phonons alone in PBEsol, at 300 K gives MgAg7 (P-6m2, #187) an electron λ_mfp(300 K) of 33.5 nm. phonons alone in r2SCAN, at 300 K gives Li4H (R-3m) an electron λ_mfp(300 K) of 10.8 nm.